DFT results

[PBEsol] Ni2Al3 [P-3m1], random distribution of interstitial oxygen, 12.0 per 100 lattice sites, begun near sites of Ni, with those atoms pushed between the sites instead (remark: not fully relaxed): atomic RMSD from ideal lattice sites = 1.05 Å, peak principal strain w.r.t. the perfect crystal of equal volume, any cell, error up to 2 percentage points = 1.2 %, average number of Al neighbors per interstitial atom = 3.6, average number of Ni neighbors per interstitial atom = 0.1
[PBEsol] RuAl [Pm-3m], randomly placed Sn atoms on Al sites, 25.0 per 100 lattice sites, or 50% of the Al sites: atomic RMSD from ideal lattice sites = 0.06 Å, peak principal strain w.r.t. the perfect crystal of equal volume, any cell, error up to 2 percentage points = 0.2 %
[PBEsol] copper dialuminide (CuAl2) [I4/mcm], randomly distributed substitutional Nb on Al sites, concentration 18% on the aluminum sublattice, 11.9 per 100 sites overall: atomic RMSD from ideal lattice sites = 0.23 Å, peak principal strain w.r.t. the perfect crystal of equal volume, any cell, error up to 2 percentage points = 2.2 %
[PBEsol] aluminum (Al) [Fm-3m], randomly distributed substitutional Cu on Al sites, c = 12.0/100 per lattice site: atomic RMSD from ideal lattice sites = 0.08 Å, peak principal strain w.r.t. the perfect crystal of equal volume, any cell, error up to 2 percentage points = 1.5 %
[PBEsol] tungsten (W) [Im-3m], randomly distributed substitutional Nb on W sites, c = 12.0/100 per lattice site: atomic RMSD from ideal lattice sites = 0.02 Å, peak principal strain w.r.t. the perfect crystal of equal volume, any cell, error up to 2 percentage points = 0.1 %
[PBEsol] nickel monoaluminide (NiAl) [Pm-3m], randomly distributed substitutional Zn on Al sites, concentration 12% on the aluminum sublattice, 6.1 per 100 sites overall: atomic RMSD from ideal lattice sites = 0.02 Å, peak principal strain w.r.t. the perfect crystal of equal volume, any cell, error up to 2 percentage points = 0.2 %